## Y2MgSn (Fm-3m), wavelength: 633, thickness: 10
PBEsol results
⟨σ_abs⟩/V over the 700–1350 nm band for a small sphere in H₂O: 5.1 μm² per μm³
avg. imaginary dielectric constant from band-to-band transitions (800–2500 nm): 28.6

## Sr2PtGaGe2 (P-6m2), wavelength: 633, thickness: 10
r²SCAN+rVV10 results
minimum plasma frequency over polarization directions: 0.76 eV
ratio of the second-largest to the largest principal plasma energy: 1
optical reflectance for 633 nm light: 50 %
quasi-static Q_LSPR (−ε1/ε2) at 633 nm: 0.21
L* value: 69
color coordinate a*: 6